{"compound": "hexagonal lanthanum oxide", "space_group": "#164", "system": "Bi on the La site (BiLa), net spin 0 μB at charge 0 and 1 μB at charge -1, in a metastable form at charge 0", "method": "hybrid DFT (HSE06)", "remark": "one charge is never the lowest (negative U); the host also self-traps holes; such energies were too low in their lab check", "vertical transition energy for radiative hole capture, initial charge state -1 [eV]": 2.57}
{"compound": "3C-silicon carbide", "space_group": "#216", "system": "P on the Si site next to interstitial H (P_Si–H_i), 3C polytype, charge +1, spin 1/2, about C3v symmetry, nucleus: C with 1 H at 1.09 Å and 3 Si at 1.86 Å, 2.82 Å from the atom with the most spin", "method": "r2SCAN on HSE06 geometries", "remark": "this charge is never the stable one; in a test radical the isotropic part was over 25% off the all-electron value", "isotropic ¹³C hyperfine coupling constant [MHz]": 41.0, "¹³C anisotropic hyperfine parameter b (A∥ = a + 2b) [MHz]": 6.01}
{"compound": "Si–O bond-breaking reaction of the OH⁻ anion with the hafnium silicate cluster SiF3-OHf(OH)3 in water", "system": "3 further explicit waters, etchant at 1 mol/L, associative path", "method": "ωB97M-V/C-PCM//B3LYP-D4", "remark": "this method missed its lab check; the change with temperature is unreliable; the metal has fewer neighbors than in many solids, so may react far more easily than its film; the metal may hold too few waters; forms with a further bridge, which can be much lower, were left out", "log10(k_Eyring/s⁻¹) per bond at 80 °C with 1 mol/L etchant": 5.8}
{"compound": "sigma-9 (114)[1-10] symmetric tilt grain boundary in bcc Mo containing Br", "system": "most stable interstitial site, one solute atom per 0.84 nm²", "method": "DFT (r2SCAN)", "remark": "this method missed its lab check", "segregation energy from substitutional solution in bulk molybdenum (negative when the solute is bound) [eV]": -1.83}
{"compound": "diamond (carbon)", "system": "interstitial C next to interstitial C (C_i–C_i), charge 0, C1 symmetry, atom: the defect's C with the longer distance to its nearest C, with 4 C as neighbours", "method": "DFT (r2SCAN)", "remark": "the defect has a further local mode, which wasn't calculated", "on-site force constant along the stiffest axis (all other atoms fixed) [eV/Å²]": 80.9, "on-site IFC (intermediate axis, other atoms fixed) [eV/Å²]": 52.9, "self-force constant along the softest principal axis with the rest of the lattice frozen [eV/Å²]": 26.2}
{"compound": "otherwise H-saturated Si(110) surface", "system": "band of the umbrella of SiH3 bonded to Si (one mode per cell) at the reacting site after the step SiH3CH3(g) → SiH3* + CH3* (at two bonded surface atoms (bare Si and bare Si)), 1.3 nm² cell", "method": "rev-vdW-DF2", "remark": "not checked against measurements; the product may have lower forms", "infrared intensity per cell for polarization perpendicular to the surface [km/mol]": 90}
{"compound": "the reaction Ru(CH2CHCHCH2)(PhEt)* → Ru(PhEt)* + CH2CHCHCH2* on Ru(10-11)", "system": "PhEt: ethylbenzene", "method": "harmonic transition-state theory on r2SCAN+rVV10//rev-vdW-DF2", "remark": "the same calculation in rev-vdW-DF2 missed its lab check on barriers; an adsorbate's ring lies on the surface, and has nearly left its metal", "log₁₀ of the forward rate constant kf (s⁻¹) at 200 °C": 11.4, "log₁₀ of the forward rate constant kf (s⁻¹) at 300 °C": 11.7, "log₁₀ of the forward rate constant kf (s⁻¹) at 400 °C": 11.9}
{"compound": "a-GaZnO (Ga:Zn = 1:2)", "system": "Zn atom (neighbours O at 1.84, 1.87 and 1.92 Å; nearest metal Zn at 2.98 Å; 2.12 Å from the defect) at an O vacancy (charge +2; the missing O was bonded to 4 Zn; nearest metals Zn at 1.9 Å, Zn at 2.1 Å, Zn at 2.4 Å, Zn at 3.0 Å and Zn at 3.3 Å)", "method": "r2SCAN ΔSCF", "remark": "not checked against measurements; a learned potential made the glass; without the cell's charged background, about 0.2 eV higher per unit of positive charge", "Zn 2p core-level shift (CLS) from the mean Zn binding energy in the pristine film [eV]": 0.84}
{"compound": "m-hafnium oxide", "system": "F on the O site next to Lu on the Hf site (FO–LuHf), charge -1, spin 1/2, on the O site with 3 Hf at a mean 2.08 Å, about C1 symmetry, nucleus: O with 4 Hf at 2.12 to 2.29 Å, 2.13 Å from the atom with the most spin", "method": "PBEsol on HSE06 geometries", "isotropic hyperfine interaction with the oxygen-17 nucleus [MHz]": -1.18, "anisotropic ¹⁷O hyperfine coupling constant b (A∥ = a + 2b) [MHz]": -6.11, "nuclear quadrupole coupling constant of ¹⁷O [MHz]": 0.29, "spin density integrated over the atom's Voronoi cell [electrons]": 0.078}
{"compound": "a-La2O3/a-SiO2 interface with a nearby oxygen vacancy", "system": "3.1 Å into the amorphous La2O3 from interface 1, at a site bonded to 4 La", "method": "TASK", "remark": "one site in one model; a charge may be bound only by the small cell; the same calculation in HSE06 missed its lab check", "disproportionation energy U_eff for 2 D^q → D^(q+1) + D^(q−1), q = 0 [eV]": 0.29}
{"compound": "2H-MoSe2 (P63/mmc) with a substitutional Si_Se density of 6.7×10²⁰ cm⁻³ (2.08% of the Se sublattice)", "system": "bulk layered crystal, periodic array of neutral dopants, at the undoped r2SCAN+rVV10 lattice, no spin-orbit coupling", "method": "r2SCAN on r2SCAN+rVV10 geometries", "remark": "not checked against measurements; one dopant per cell can't show mixed charge states", "host-band free-carrier count per dopant": 0.00}
{"compound": "the reaction TiF4* → TiF3* + F* on Al-terminated γ-TiAl(110) precovered with 8.8 CH3 per nm²", "system": "1.37 nm² cell", "method": "rev-vdW-DF2", "remark": "the layer has a lower arrangement that the search missed; the barrier may be too high, as the path starts above the reactants' lowest state; the surface itself rearranges; the layer rearranges into a higher form than its reference, and a lower one may exist; the search may have missed a lower arrangement of the layer; may include a further rebuilding of the surface; the layer is metastable", "dTS(Ti-F), breaking bond [Å]": 3.55, "absolute value of the transition-state imaginary frequency, frozen slab [cm⁻¹]": 46, "Bader charge on the adsorbate in the transition state (net) [e]": -1.74, "zero-point vibrational energy correction to the forward reaction barrier [eV]": -0.01}
{"compound": "antipolar orthorhombic (Pbca) ZrO2 doped with 6.25 cat.% La, charge-compensated by oxygen vacancies on 1.56% of the O sites", "system": "clamped to the polar phase's (001) plane at +1% biaxial strain, in its own lowest orientation, one quasi-random Zr30La2O63 cell", "method": "HSE06 on r2SCAN+rVV10 geometries", "remark": "not checked against measurements", "calculated electronic band gap (counting any defect levels) [eV]": 5.05}
{"compound": "a-InGaO (In:Ga = 2:1)", "system": "Ga atom (bonded to 6 O at 1.91 to 2.08 Å), defect-free, quenched sample 5", "method": "LAK on r2SCAN geometries", "remark": "such values missed their lab check; a learned potential made the glass", "⁷¹Ga quadrupole coupling constant (C_Q) [MHz]": 12.4}
{"compound": "nickel monosilicide", "space_group": "#62", "system": "Pt_Ni-H_i pair, MnP type structure, 96-site supercell, 2.18 Å apart, sharing 1 host neighbour, H beside 2 Ni and 2 Si", "method": "DFT (r2SCAN)", "remark": "not checked against measurements", "Eb (positive if bound) [eV]": -0.219}
{"compound": "regular Si-N bond near the interface of Si3N4 on the polar faces of Al0.25Ga0.75N", "system": "1.1 Å into the amorphous Si3N4 from interface 2, the N face, (000-1), of Al0.25Ga0.75N against Si3N4, total charge 0, reaction: Si-N + H2O → Si-OH + H-N", "method": "hybrid DFT (HSE06)", "remark": "one path at one site in one model; the bonds that change differ from those named; an end point may not be fully relaxed; may include a change elsewhere in the stack; not checked against measurements", "ΔEIS vs. neutral site + H2O(g) [eV]": 0.10}
{"compound": "Cu3Al", "space_group": "Pmmn", "system": "free-standing 0.77 nm diameter [010] nanowire, with the a axis shorter than b, 20 atoms per repeat, as Al5Cu15, 300 K, current along the wire", "method": "RPBE on rescaled r2SCAN geometries", "remark": "not checked against measurements", "ballistic conductance at E − EF = -0.2 eV [G₀]": 5.39, "ballistic conductance at E − EF = -0.1 eV [G₀]": 5.08, "ballistic conductance at E − EF = +0.1 eV [G₀]": 5.75, "ballistic conductance at E − EF = +0.2 eV [G₀]": 5.59}
{"compound": "β-Ga2O3", "space_group": "C2/m", "system": "P on O's site, on the O site with 3 Ga neighbours at a mean 1.91 Å, net spin 1 μB at charge 0 and 0 μB at charge -1", "method": "HISS + one-dimensional multiphonon theory with HSE06 coupling", "remark": "one charge is never the lowest (negative U); depends on where the coupling is taken; such values missed their lab check badly, and real capture can be far faster", "σn (direct multiphonon, 300 K, q = 0) [cm²]": 2.7e-16}
{"compound": "SiH2Cl2* → SiH2Cl* + Cl* (MnP-type RhSi(011), b < a < c, Si-terminated, precovered with 12.6 Si nm⁻²)", "system": "1.58 nm² cell", "method": "harmonic transition-state theory on optB88-vdW//rev-vdW-DF2", "remark": "the same calculation in rev-vdW-DF2 missed its lab check on clean surfaces' barriers; the search may have missed a lower arrangement of the layer", "log₁₀ of the forward rate constant kf (s⁻¹) at 200 °C": 6.4, "log₁₀ of the forward rate constant kf (s⁻¹) at 300 °C": 7.4, "log₁₀ of the forward rate constant kf (s⁻¹) at 400 °C": 8.1, "log₁₀ of the surface reaction probability per collision from the gas phase at 300 °C": -4.2}
{"compound": "a-InGaO (In:Ga = 1:5)", "system": "H on metal at an O vacancy holding one H (charge +1)", "method": "LAK on r2SCAN geometries", "remark": "such values missed their lab check, which had only other elements; a learned potential made the glass; some sites aren't minima in HSE06; some sites include a lasting rearrangement of the glass", "arithmetic mean of the ²H C_Q magnitudes at 24 sites [MHz]": 0.078, "smallest absolute ²H quadrupole coupling constant C_Q among 24 sites [MHz]": 0.043, "unsigned quadrupolar coupling C_Q of the ²H nucleus, greatest value among 24 sites [MHz]": 0.103, "SD (1σ) of abs(C_Q) for ²H over 24 sites [MHz]": 0.013, "average absolute quadrupolar coupling constant C_Q of H-2, 5 sites bonded to 1 Ga [MHz]": 0.078, "average absolute quadrupolar coupling constant C_Q of H-2, 13 sites bonded to 2 Ga [MHz]": 0.079}
{"compound": "hydroxylated α-Al2O3(0001) with 15.3 bridging OH/nm²", "system": "reaction O-H* + Mn(iPr-amd)2 → O-Mn(iPr-amd)* + HiPr-amd (first ligand exchange; iPr-amd = N,N'-diisopropylacetamidinato), 1.37 nm² cell", "method": "ωB97M-V//r2SCAN+rVV10", "remark": "r2SCAN+rVV10 missed its lab check on barriers", "overall barrier height, largest energy difference between any state and a later, higher one, counting desorption [eV]": 1.23}
{"compound": "first intermediate in the aqueous cleavage of the Si-N bond of SiF2-NH in the ring SiF2NH(SiH2NH) (a cluster model of silicon nitride) by HF with H3O⁺", "system": "3 further explicit waters, etchant at 1 mol/L, its parts already together, associative path; at this point: adduct", "method": "ωB97M-V/SMD//B3LYP-D4", "Wiberg bond order between the central Si and the leaving N": 0.79, "net atomic charge of the silicon centre from intrinsic atomic orbitals [e]": 1.96, "leaving-nitrogen IAO charge [e]": -1.18}
{"compound": "In-Ga-Zn oxide (amorphous, 5:1:6 metal atomic ratio)", "system": "In atom (bonded to 5 O; 3.48 Å from the defect) at interstitial H (charge -1; as a hydroxyl; nearest metals Zn at 2.3 Å, Zn at 2.6 Å, In at 2.7 Å, In at 2.9 Å and In at 2.9 Å)", "method": "DFT (r2SCAN)", "remark": "not checked against measurements; a learned potential made the glass; it may ionize in a larger cell; metals trap two of the electrons, and in HSE06 such forms are almost never as stable as charge +1; includes a lasting rearrangement of the glass; without the cell's charged background, about 0.2 eV higher per unit of positive charge; with the core hole its sign may differ", "initial-state indium 1s core-electron binding energy minus its mean value in the film without defects [eV]": 0.04, "initial-state indium 1s core-electron binding energy minus that of the same atom without the defect [eV]": 0.08}
{"compound": "dimerized 2×1 (100) surface of Si0.5Ge0.5 with one hydrogen atom chemisorbed on each dimer atom", "system": "band of the bend of GeH bonded to three Si (2 modes per cell) at the reacting site after the step Si-H* + Hf(NEtMe)4 → Si-Hf(NEtMe)3* + HNEtMe, 1.2 nm² cell", "method": "DFT (PBEsol)", "remark": "not checked against measurements; one random arrangement of the alloy; the product may have lower forms; rough, from few k-points", "in-plane IR intensity per cell (x + y) [km/mol]": 450}
{"compound": "interstitial H in amorphous In-Ga-Sn-Zn oxide (In:Ga:Sn:Zn = 2:1:1:2)", "system": "145-atom sample no. 2", "method": "hybrid DFT (HSE06)", "remark": "a learned potential made the glass; not checked against measurements; the RPA puts such levels lower in energy", "E_CBM − ε(+1/-1) for the lowest-energy site at each q (hydride only at q = -1) [eV]": -1.25}
{"compound": "SiHCl3* → SiCl3* + H* on the Si-terminated tetragonal WSi2(112) surface with 4.8 CH3/nm² preadsorbed", "system": "1.24 nm² cell", "method": "rev-vdW-DF2", "remark": "this method missed its lab check on clean surfaces' barriers; the layer rearranges into a higher form than its reference, and a lower one may exist; it binds differently on the clean surface", "transition-state destabilization relative to the clean surface, both energies referenced to the gas (positive = less stable) [eV]": 1.21}
{"compound": "solid Mn(C13H9)(CO)3 (C13H9 has SMILES c1ccc2c(c1)cc1cccc[c-]12)", "system": "molecular crystal, space group P212121, 8 formula units per primitive cell", "method": "r2SCAN+rVV10//rev-vdW-DF2", "remark": "the same calculation in rev-vdW-DF2 missed its lab check on differences between like compounds", "electronic energy change on sublimation (no vibrational terms) [kJ/mol]": 115.3, "sublimation enthalpy at 298 K from the static energy with a −2RT correction [kJ/mol]": 110.4}
{"compound": "amorphous InGaZnO4 with no adsorbates or capping groups", "system": "etch step COF2(g) → COF (on 1 Ga and 1 O) + F (on 2 Zn), with the surface's O-Ga and In-O formed (COF2 breaking its C-F bond), 1.16 nm² cell", "method": "rev-vdW-DF2//r2SCAN+rVV10", "remark": "not checked against measurements; a higher saddle may lie on the way; one patch of a glass that a learned potential made; the path starts from an adduct; the saddle covers only a later part of the step; the saddle covers only part of the step", "backward barrier [eV]": 0.77}
{"compound": "net reaction Co(CH2CHCH2)(CO)3 (gas) + 9/2 O2 (gas) ⟶ Co (solid) + 6 CO2 (gas) + 5/2 H2 (gas)", "method": "rev-vdW-DF2", "remark": "this method missed its lab check, putting depositions too far uphill", "electronic contribution to the reaction energy [eV]": -18.98, "thermodynamic driving force as ΔG of reaction at 200 °C, each gas at 1 bar [eV]": -20.62, "thermodynamic driving force as ΔG of reaction at 300 °C, each gas at 1 bar [eV]": -20.90, "thermodynamic driving force as ΔG of reaction at 400 °C, each gas at 1 bar [eV]": -21.19}
{"compound": "Si–N bond cleavage in the silicon oxynitride cluster model Si(OSiH3)(NH2)2-NHSiH3 by H2PO4⁻ in aqueous solution", "system": "3 further explicit waters, etchant at 1 mol/L, associative path", "method": "PBE0-D3(BJ)/SMD//B3LYP-D4", "remark": "this method missed its lab check; the change with temperature is unreliable; ωB97M-V's Si-N barriers are far below those from measured etch rates", "log10(k_Eyring/s⁻¹) per bond at 80 °C with 1 mol/L etchant": 7.0, "log10(k_Eyring/s⁻¹) per bond at 160 °C with 1 mol/L etchant": 6.2}
{"compound": "Zn4SeS3", "space_group": "P-43m", "system": "Li on Zn's site, an ordered alloy, with the pure elements as reservoirs", "method": "hybrid DFT (HSE06)", "remark": "a lower state may be missing; not checked against measurements", "defect formation energy at mid-gap [eV]": -0.29, "most stable charge state with the Fermi level at midgap [e]": -1, "formation energy at the VBM for charge state -1 [eV]": 1.23}
{"compound": "interstitial H near the interface of non-crystalline SiO2 on β-Ga2O3(-201)", "system": "1.5 Å into the amorphous SiO2 from interface 2, bonded to 1 O at charge +1, bonded to 1 Ga at charge -1", "method": "hybrid DFT (HSE06)", "remark": "one site in one model", "net spin magnetic moment in charge state -1 [μ_B]": 0.00, "nearest-neighbor distance of the H atom, to Ga, charge state -1 [Å]": 1.536, "intrinsic atomic orbital (IAO) partial charge of H in charge state -1 [e]": -0.12}